| crystal | symmetry | case | functional | remark | result |
|---|---|---|---|---|---|
| ferroelectric orthorhombic hafnium(IV) oxide | - | complex of an interstitial hydrogen atom and an aluminum-for-hafnium substitution, charge +1, spin 1/2, about C1 symmetry, nucleus: Hf with 7 O at 2.04 to 2.23 Å, 2.04 Å from the atom with the most spin | DD-PBE0 on HSE06 geometries | a lower, rearranged state exists; the electron may be partly the host's own; the isotropic part lacks core polarization | ¹⁷⁷Hf Fermi contact hyperfine interaction -24.9 MHz; dipolar ¹⁷⁷Hf hyperfine coupling constant T (A∥ = a_iso + 2T) 0.61 MHz |
| the aqueous oxidation of the Ge-Ge bond of Ge(OGeH3)3-GeH3 (a cluster model of germanium under its native oxide) by peracetic acid | - | 3 further explicit waters, etchant at 1 mol/L, multistep oxidation | ωB97M-V/C-PCM//B3LYP-D4 | this method missed its lab check; a structure keeps a stray imaginary mode; the vibrations don't confirm a saddle | first transition-state Gibbs energy referenced to infinitely separated reactants (germanium–oxygen bond formation and 2 hydrogen transfers, 25 °C) 89.5 kJ mol⁻¹ |
| 4H-SiC(000-1) with one H on each top C atom, after adsorbing 12.2 O per nm² | - | removal of one surface atom as CO2(g), 0.98 nm² cell | rev-vdW-DF2//r²SCAN+rVV10 | not checked against measurements; a rebuilt layer, which a real surface needn't reach; an upper bound; on the hexagonally stacked one of this polytype's two terraces | ΔE_rem (minimum over sites found, any ligands supplied by the surface) 8.29 eV |
| indium gallium oxide (amorphous, 1 In per 1 Ga) | - | O atom (bonded to 3 In and 1 Ga at 1.89 to 2.37 Å), defect-free, quenched sample 8 | r²SCAN | such values missed their lab check; a learned potential made the glass | ¹⁷O QCC (C_Q) -2.30 MHz; η (EFG) 0.38 |
| dimerized Si(100) (2×1) fully covered by OH/H pairs, one per dimer, with the OH groups in line along one side of the row | - | N atom (in C12H31MoN4; bonded to C and Mo; one of 2 alike) of reacted Mo(NtBu)2(NMe2)2 (turned into C12H31MoN4 (with H from the slab, on O)), coverage 0.42 per nm² | r²SCAN ΔSCF on r²SCAN+rVV10 geometries | not checked against measurements; the surface is metastable, as it has a lower form; other products may be lower; less sure, as electrons probably drifted into a level that the hole pulls down | core-level N 1s binding-energy shift (relative to N bonded to C and Mo in gaseous Mo(NtBu)2(NMe2)2) -0.42 eV; final-state (screening) part of the N 1s shift (relative to N bonded to C and Mo in gaseous Mo(NtBu)2(NMe2)2) -1.07 eV |
| InAlP2 | P-4m2 | interstitial O, in the growth that favours it most, with chemical potentials relative to the elements of -4.52 eV for O | r²SCAN with HSE06 band edges | a lower state may be missing; not checked against measurements | defect formation energy ΔHD,q (q = 0, EF = EV) 2.36 eV; defect formation energy ΔHD,q (q = -2, EF = EV) 5.72 eV; formation energy ΔEf with the Fermi level at the center of the bandgap 2.36 eV |
| acetic acid adsorbed on α-quartz SiO2(10-10) with 7.6 vicinal silanols per nm² | - | coverage 0.76 per nm², intact | ωB97M-V//r²SCAN+rVV10 | the same calculation in r2SCAN+rVV10 missed its lab check | adsorption energy, defined as E(adsorbate/surface) − E(surface) − E(free adsorbate) -0.75 eV |
| gaseous ZnEt(vinyl) | - | name: ethyl(vinyl)zinc | binary-encounter-Bethe (BEB) theory on G0W0 levels//ωB97X-D3(BJ) | not checked against measurements | total electron-impact ionization cross section at 10 eV 0.119 Å²; total electron-impact ionization cross section at 12 eV 0.804 Å²; total electron-impact ionization cross section at 15 eV 2.38 Å²; total electron-impact ionization cross section at 20 eV 5.48 Å²; total electron-impact ionization cross section at 30 eV 9.96 Å²; total electron-impact ionization cross section at 50 eV 13.6 Å² |
| zircon (ZrSiO4) | - | beryllium-for-silicon substitution | DD-RSH-CAM | - | nearest-neighbour Be–O distance, charge state +2 1.43 angstrom; displacement of Be from the lattice site in charge state +2 0.44 angstrom; nearest-neighbour Be–O distance, charge state +1 1.53 angstrom; displacement of Be from the lattice site in charge state +1 0.18 angstrom; nearest-neighbour Be–O distance, charge state 0 1.58 angstrom; displacement of Be from the lattice site in charge state 0 0.22 angstrom |
| Σ3 (111)[1-10] symmetric tilt grain boundary of CsCl-structured RuAl with substitutional Mg on Al sites | - | 6.49 solute atoms per nm² | LAK + Landauer transport | the same calculation in r2SCAN missed its lab check on pure metals' clean boundaries; may not be converged | change in specific resistance relative to the clean grain boundary -0.39 fΩ m²; RA product 1.14 fΩ m²; average reflection probability R 61.3 %; Landauer G/A 0.5362 ×10¹⁵ S/m² |
| mono-H-terminated Ge(100)-(2×1) (one H bonded to each dimer atom) following adsorption of 2.3 HF per nm² | - | reaction HF(g) → HF(surface, split or whole), 1.28 nm² cell | RPBE//r²SCAN+rVV10 | r2SCAN+rVV10 missed its lab check on metals; a rebuilt layer, which a real surface needn't reach | mean ΔE_rxn from zero up to this coverage -0.10 eV; average reaction energy from 1.6 per nm² to this coverage -0.04 eV |
| the reaction Cu(Me-amd)* → Cu* + Me-amd* on Al/Cu-terminated θ-CuAl2(101) | - | Me-amd: N,N'-dimethylacetamidinate | harmonic transition-state theory on optB88-vdW//rev-vdW-DF2 | the same calculation in rev-vdW-DF2 missed its lab check on barriers | log10 of the forward rate constant in s⁻¹ at 200 °C 8.4; log10 of the forward rate constant in s⁻¹ at 300 °C 9.1; log10 of the forward rate constant in s⁻¹ at 400 °C 9.5; log₁₀(k_−1/s⁻¹), reverse step, per site with θ = 1 for each reacting adsorbate, T = 300 °C 9.9; log10 of the reactive sticking coefficient at 300 °C 0.0 |
| reaction H2O* + O* → 2 OH* on Al/Rh-terminated RhAl(110) precovered with 6.9 Al(CH3) per nm² | - | 1.01 nm² cell | optB88-vdW//rev-vdW-DF2 | the same calculation in rev-vdW-DF2 missed its lab check on clean surfaces' barriers; an adsorbed state may be short-lived; the surface itself rearranges; the layer rearranges into a higher form than its reference, and a lower one may exist | ΔE‡ from the separately adsorbed reactants 0.56 eV |
| monoclinic InGaZnO4 (indium gallium zinc oxide) | #10 | complex of a nitrogen-for-oxygen substitution and a lithium-for-zinc substitution, with its cations ordered, on the O site with 2 Ga + 2 Zn neighbours at a mean 2.03 Å, net spin 1 μB at charge +1 and 0 μB at charge 0 | HSE06 + one-dimensional multiphonon theory | one charge is never the lowest (negative U); from an extrapolated curve; such values missed their lab check badly, and real capture can be far faster | hole trapping cross-section at 300 K, direct multiphonon mechanism, trap charge 0 before capture 9.5e-15 cm²; hole trapping cross-section at 150 K, direct multiphonon mechanism, trap charge 0 before capture 1.2e-14 cm²; hole trapping cross-section at 450 K, direct multiphonon mechanism, trap charge 0 before capture 8e-15 cm²; nonradiative hole capture coefficient at 300 K, direct multiphonon emission, for a centre initially in charge state 0 7.7e-08 cm³/s; local Arrhenius activation energy of the cross-section for capturing a hole at charge 0, near 300 K -0.01 eV |
| pre-reaction complex of the gas-phase protolysis HfCl4 + HN(CH3)2 → Hf(N(CH3)2)Cl3 + HCl | - | singlet | ωB97X-D3(BJ) | - | hafnium–chlorine distance for the bond that the reaction cleaves 2.35 angstrom; Mayer bond order of the Hf–Cl bond broken in the reaction 1.06; hydrogen–nitrogen distance for the bond that the reaction cleaves 1.02 angstrom; Mayer bond order of the H–N bond broken in the reaction 0.94; separation of the hafnium and nitrogen atoms between which the reaction forms a bond 2.41 angstrom; Mayer bond order (MBO) of the Hf–N bond created during the reaction 0.39 |
| gallium(III) antimonide-I | - | antimony on the gallium site, in its lowest form at each charge | HSE | a charge isn't stable at this strain; not checked against measurements | formation energy change ΔE_form of the defect in charge state 0 for a +1.5% hydrostatic change in cell volume -120 meV; strain-induced shift in formation energy under +2% in-plane biaxial strain on (001), charge state q = 0 -205 meV |
| N replacing O near the interface of an amorphous HfO2 layer on amorphous InGa3Zn2O8 | - | 0.1 Å into the amorphous InGa3Zn2O8 from interface 1, at a site bonded to 2 Hf + 1 In, Fermi level at the VBM of amorphous InGa3Zn2O8, against N2 molecules and O2 molecules | HSE | one site in one model; not checked against measurements | E_form(q = 0) 5.04 eV |
| Ga2O3 with an amorphous structure | - | Ga atom (bonded to 4 O at 1.83 to 1.96 Å), defect-free, quenched sample 7 | r²SCAN | such values missed their lab check; a learned potential made the glass | ⁷¹Ga quadrupolar coupling constant C_Q 22.8 MHz; η (EFG) 0.46 |
| P at the Σ13 (431)[-111] symmetric tilt grain boundary in fcc Cu | - | one solute atom per 0.98 nm² | RPBE | only its sign in r2SCAN was checked against measurements | Rice-Wang change in work of separation per solute atom, solute left in its as-cleaved position (negative if embrittling) -0.51 eV |
| individual Hf atom on an uncovered TiN(100) substrate | - | - | transition-state theory on rev-vdW-DF2 with r²SCAN+rVV10's prefactor | the same calculation in r2SCAN+rVV10 missed its lab check on barriers; the program warned about an electronic state | single-path hopping rate in the most favourable direction at 25 °C 2e+09 s⁻¹; single-path hopping rate in the most favourable direction at 100 °C 6.9e+09 s⁻¹; single-path hopping rate in the most favourable direction at 250 °C 2.9e+10 s⁻¹ |
| Mg diffusion along the coincidence interface of Cu(111) with N-terminated wurtzite AlN(000-1) | - | matched at 13:9 surface cells, rotated by 13.9°, AlN strained by -2.2% and -2.2% | RPBE | the same calculation in r2SCAN missed its lab check; an idealized interface; the cell's two interfaces act on each other across the thin layer | energy of substitutional Mg relative to the lowest-energy Mg configuration there 0.00 eV; relative energy of the substitutional Mg–vacancy pair on Cu sites, referenced to the most stable Mg state there 0.26 eV; relative energy of the Mg interstitial or interstitialcy, referenced to the most stable Mg state there 0.20 eV |
| amorphous-phase La2O3 | - | reaction La-O + HCl → La-Cl + H-O of one molecule with one La-O bond, at one 2.33 Å bond picked for a low transition state, with the attacked La bonded to 5 O, and the leaving O to 3 La at angles of 104° and 141° to the bond, in the product | r²SCAN+rVV10 | a learned potential made the glass; other bonds change too; the molecule falls apart with no barrier; the attacked bond doesn't fully break | La···O separation of the attacked centre and the leaving atom 2.48 angstrom; distance between the attacked La and the Cl of the molecule 3.24 angstrom; interatomic distance between the reacting molecule's Cl and the migrating H 2.33 angstrom; leaving O–transferred H separation 0.98 angstrom |
| SiO2 on the Si3N4 substrate | - | N atom (bonded to 3 Si at 1.73 to 1.79 Å; 2.5 Å from the defect's centre; 3.2 Å into the amorphous Si3N4 from the interface) at interstitial O (charge -2; 2.6 Å into the amorphous Si3N4 from the interface) in a stack | r²SCAN ΔSCF on HSE06 geometries | atoms' shifts narrowly missed their lab check; one small model of the interface | N 1s core-electron binding energy shift (ΔCEBE), zeroed at the interior average of the amorphous Si3N4 film without the defect -1.66 eV |
| hexagonal MoP (molybdenum monophosphide) | #187 | yttrium diffusion via vacancies, on Mo's site, paired with a vacancy of Mo | RPBE on r²SCAN geometries | not checked against measurements; a structure wasn't relaxed in its final electronic state; activation energies built on it missed their lab check | Em in the (001) plane 3.82 eV; upper bound on the 3D migration barrier 5.15 eV; maximum saddle-point energy of the dopant-moving jumps, with the lowest dopant–vacancy pair as zero 1.85 eV |
| hydroxylated monoclinic ZrO2(-111) with 2.3 terminal OH, 2.3 bridging OH and 2.3 H2O per nm² | - | reaction O-H* + ZnEt2 → O-ZnEt* + C2H6 (first ligand exchange), 1.33 nm² cell | r²SCAN+rVV10 | other bonds change too | Bader charge of the reacting H atom at the transition state 0.47 e; Bader charge of the reacting Zn atom at the transition state 1.08 e; Bader charge of the reacting C atom at the transition state -0.40 e |
| reaction Ru(cymene)(chd)* → Ru(cymene)* + chd* on Ru(10-11) | - | chd: 1,3-cyclohexadiene, cymene: p-cymene | optB88-vdW//rev-vdW-DF2 | the same calculation in rev-vdW-DF2 missed its lab check; the path may rise further; only an estimate, as no saddle converged | Ea from the adsorbed reactant 1.25 eV; ETS relative to the gas-phase reactant -0.69 eV |
| SiH3SiH2 adsorbed on Si-terminated tetragonal WSi2(112) precovered with 9.6 CO per nm² | - | 1.24 nm² cell | rev-vdW-DF2 | the surface itself rearranges; the layer rearranges into a lower form than its reference; an adsorbed state may be short-lived; the layer has a lower arrangement that the search missed; the search may have missed a lower arrangement of the layer; may include a further rebuilding of the surface; the layer is metastable | shortest adsorbate-surface Si-Si bond length 2.38 angstrom; longest Si-H bond length in the adsorbate 1.50 angstrom; internal Si-Si bond length of the adsorbate 2.36 angstrom |
| cubic W (wolfram) | #229 | atomic F adsorbate on the (110)-oriented surface, unreconstructed, with the step along [1-11], on the vicinal (5 4 -1) surface with terraces 11.6 Å wide, one F per 8.2 Å of step, with F in the terrace's middle, bonded to 2 W of the terrace | GGA-PBEsol | - | Δz above the unrelaxed top layer of the terrace 1.62 angstrom; minimum F-W distance 2.12 angstrom |
| wurtzite AlN co-doped with In (8.33% of cation sites) and Lu (8.33% of cation sites) | - | stress-free, one quasi-random Al40In4Lu4N48 cell | r²SCAN+rVV10 | - | mean net Bader charge of Al 2.50 e |
| gaseous GaMe(NHtBu) | - | name: (tert-butylamido)(methyl)gallium | binary-encounter-Bethe (BEB) theory on G0W0 levels//ωB97X-D3(BJ) | not checked against measurements | incident electron energy at maximum ionization cross section 72 eV |
| adsorbed Zn(C2H5)2 on Me-amd-precovered (2.5 nm⁻²) Ir(111) | - | 1.61 nm² cell, Me-amd: N,N'-dimethylacetamidinate | optB88-vdW//rev-vdW-DF2 | the same calculation in rev-vdW-DF2 missed its lab check on clean surfaces; an adsorbed state may be short-lived | energy of adsorption (negative = exothermic) -1.30 eV |
| cubic diamond (carbon) | - | complex of a substitutional magnesium atom and a substitutional beryllium atom, charge 0, spin 1, about C3v symmetry | r²SCAN on HSE06 geometries | such values missed their lab check; not corrected for spin contamination | ZFS parameter D (spin-spin only) 2308 MHz; unsigned ZFS E value (electron spin dipolar term only) 0.00 MHz |